tetragonal ScTi₂W₂NiCu₃ (I4mm) was studied in r²SCAN, where its total magnetic moment per atom equals 0.00 Bohr magnetons per atom.